DFT results

When BF4Li [R-3] is calculated with r²SCAN+rVV10, the density ρ is 1.99 g/cc and the E_coh per atom is 5.08 eV atom⁻¹. Measurements on BF4Li (orthorhombic) find a density of 1.967 g/cm³.